First-principles data

C10H32CuN2O14P4 (P-1) by r2SCAN+rVV10 -> magnitude of the Cu quadrupole coupling constant 78.9 MHz, maximum copper nuclear quadrupole resonance (NQR) frequency 39.5 MHz
Rb2KMgF6 (I4/m) by hybrid DFT (HSE06) -> highest F on-site moment magnitude within atom-centered spheres 0.24 Bohr magnetons
Ba2Ag8Se7 (Pmn21) by DFT (r2SCAN) -> energy spacing of the two uppermost valence bands 0.00 eV
Zr2Ti3S2 (C2/m) by DFT (r2SCAN) -> ε2 at 0.5 eV excluding the intraband (Drude) term 66, ε2 at 0.75 eV excluding the intraband (Drude) term 55, ε2 at 1 eV excluding the intraband (Drude) term 42, ε2 at 1.25 eV excluding the intraband (Drude) term 33, ε2 at 1.5 eV excluding the intraband (Drude) term 26, ε2 at 2 eV excluding the intraband (Drude) term 23
Au1 La1 O1 Te1 (Cmme, orthorhombic) by DFT (r2SCAN) -> density-of-states mass of conduction electrons 1.2 m_0, electron effective density of states (Nc) at room temperature 3.2e+19 cm^-3, energy separation between the two lowest conduction bands 0.69 eV, hole effective mass 0.36 m_0, hole density-of-states effective mass 0.46 m_0, effective density of states in the valence band at room temperature 7.8e+18 cm^-3
Ti2Rh3Ga (P-3m1) by DFT (r2SCAN) -> unscreened free-electron (Drude) plasma energy 2.45 eV, lowest principal unscreened plasma frequency 2.24 eV, lowest plasmon energy 14.01 eV, solar absorptance at zero transmittance 48 %, luminous transmittance T_lum for a 10 nm thin film 24 %, hyperbolic spectral bandwidth Δ(ħω) 0.00 eV
As1 F5 Zn1 (C2/c, monoclinic) by DFT (r2SCAN) -> hydrostatic bulk modulus 20.6 GPa
Am5 O12 Ru2 (C2/m, monoclinic) by DFT (r2SCAN) -> computed electronic band gap 0.00 eV
C14H8Se2 (P2_1/c, monoclinic) by r2SCAN+rVV10 -> density-of-states mass of conduction electrons 4.6 m_0, electron effective density of states (Nc) at room temperature 2.5e+20 cm^-3, energy separation between the two lowest conduction bands 0.00 eV, hole effective mass 4.7 m_0, hole density-of-states effective mass 5.4 m_0, effective density of states in the valence band at room temperature 3.1e+20 cm^-3
Ga2 Mg1 Ni5 (I4/mmm, tetragonal) by DFT (r2SCAN) -> absorption cross section per particle volume (C_abs/V) for a small sphere immersed in water, 400 to 700 nm 25 μm²/μm³, absorption cross section per particle volume (C_abs/V) for a small sphere immersed in water, 700 to 1350 nm 6.1 μm²/μm³
Ac1 O6 Pu1 Sc1 (P-31c, trigonal) by DFT (r2SCAN) -> absolute value of the spin moment μS at the Pu site (SOC included) 1.82 Bohr magnetons, total spin moment (SOC included) 1.79 μB per formula unit
Ba1 S4 W1 (P2_1/c, monoclinic) by r2SCAN+rVV10 shifted to the HSE06 gap -> index of refraction along b at a wavelength of 589 nm 2.65, refractive index at 5° from [001] at a wavelength of 589 nm 2.73, refractive index at 589 nm nearly normal to the bc plane 2.86
C5H8AgBrN2 (C2/c, monoclinic) by r2SCAN+rVV10 -> formation energy relative to the convex hull 186 meV atom⁻¹, cohesive energy (E_coh) 4.33 eV atom⁻¹, ρ_calc 2.53 g/cm3
Ag7Zr6F31 (R-3) by DFT (r2SCAN) -> occupation n_4d per Ag atom 10, Ag 4d-band center vs. VBM (occupied states) -0.54 eV, occupation n_4d per Zr atom 1.4, Zr 4d-band center vs. VBM (occupied states) -5.76 eV, occupation n_2p per F atom 5.6, F 2p-band center vs. VBM (occupied states) -4.38 eV
Ga4 La1 (I4/mmm, tetragonal) by DFT (r2SCAN) -> bulk resistivity times mean free path along the axis where the product is largest 40.0 ×10⁻¹⁶ Ω m²
Se4 Zn1 Zr2 (Fd-3m, cubic) by DFT (r2SCAN) -> minimum Zn–Se interatomic distance 2.42 angstrom, minimum Zr–Se interatomic distance 2.72 angstrom
C2H12FFeN6O8S2 (C2/c) by r2SCAN+rVV10 shifted to the HSE06 gap -> direct-transition absorption onset at α = 1 × 10⁴ cm⁻¹ 3.40 eV, computed absorption threshold measured from the band-gap energy 0.13 eV, direct-transition absorption onset at α = 10 × 10⁴ cm⁻¹ 3.96 eV, absorption coefficient at 589 nm from direct transitions 0.00 per μm, limiting efficiency of a 0.5-micrometre-thick solar cell based on the direct absorption spectrum 1.7 %
In1 Pd3 (Pm-3m, cubic) by DFT (r2SCAN) -> elastic tensor component C11 182 GPa, elastic tensor component C12 150 GPa, elastic tensor component C44 69.3 GPa
Cs1 O8 W2 Y1 (P-3m1, trigonal) by DFT (r2SCAN) -> minimum W–O interatomic distance 1.74 angstrom, minimum Y–O interatomic distance 2.24 angstrom, minimum Cs–O interatomic distance 3.26 angstrom
Mo1 S1 Sb2 (C2/m, monoclinic) by DFT (r2SCAN) -> ρ_calc 6.32 g/cm3
Ca2MgZn16 (R3m) by DFT (r2SCAN) -> hyperbolic spectral bandwidth Δ(ħω) 0.00 eV, average interband contribution to Im(ε) in the 800–2500 nm range 55
Ba1 Ge2 Zn3 (C2/m, monoclinic) by DFT (r2SCAN) -> enthalpy of formation -0.30 eV atom⁻¹
C4 Er4 Ni13 (Cmmm, orthorhombic) by DFT (r2SCAN) -> unscreened free-electron (Drude) plasma energy 2.15 eV, lowest principal unscreened plasma frequency 1.90 eV, lowest plasmon energy 11.84 eV, plasmonic quality factor −ε1/ε2 at 633 nm 0.04, solar absorptance at zero transmittance 44 %, luminous transmittance T_lum for a 10 nm thin film 27 %
Ba1 Fe1 H8 Mn2 (P-3, trigonal) by DFT (r2SCAN) -> magnitude of the Mn quadrupole coupling constant 0.605 MHz, maximum manganese nuclear quadrupole resonance (NQR) frequency 0.182 MHz, zz component of the Fe electric-field-gradient tensor in its principal axis system -1.91 ×10²¹ V/m², asymmetry parameter of the electric field gradient at Fe 0.00